Simulation summary

Sr2SbAsH2 [Pm]
functional: ωB97X
remark: doubtful: it includes the strain energy of another functional's geometry
energy of mixing from SrAsH and SrSbH in the P21/m structure: 21.05 meV/atom

monoclinic Sr4SbAs3H4 [Cm, No. 8]
functional: ωB97X
remark: doubtful: it includes the strain energy of another functional's geometry
energy of mixing from SrAsH and SrSbH in the P21/m structure: 12.41 meV/atom